Calculated properties

compound	case	functional	remark	nuclear quadrupole coupling constant C_Q of ⁶⁷Zn [MHz]	quadrupolar asymmetry parameter ηQ
low-density non-crystalline InGaZnO4 (mass density 5.24 g/cm³)	Zn atom (neighbours O at 1.95, 1.99 and 2.03 Å; H at 1.65 Å; nearest metal Ga at 2.74 Å; 1.65 Å from the defect) at an O vacancy holding one H (charge -1; as H on metal; the missing O was bonded to 2 Ga and 1 Zn; nearest metals Ga at 1.4 Å, Ga at 1.4 Å, Zn at 1.9 Å, Ga at 3.8 Å and In at 3.8 Å)	HSE06 on r2SCAN geometries	such values missed their lab check; a learned potential made the glass; metals trap two of the electrons, and in HSE06 such forms are almost never as stable as charge +1	16.6	0.83